Simulation summary

At the r2SCAN+rVV10 level, the etch step (*O)3Si(OSi(CH3)3) + HF(g) + NH3(g) → (*O)2SiF(OSi(CH3)3) + *OH + NH3(g) (HF breaking the Si-O back bond, with NH3 as the proton's relay) on amorphous SiO2 carrying 2.1 O-bound trimethylsilyl groups and 2.1 OH on each square nanometer (scission of the 1.61 Å bond at the Si with starting Si-O bonds of 1.59, 1.61, 1.65 and 1.65 Å, in-plane cell area 1.45 nm²) (remark: one patch of a glass that a learned potential made; one site of one small amorphous model) shows a Δμ_⊥ per cell (outward positive, post-step minus pre-step surface, any gas product gone) of 0.10 e Å.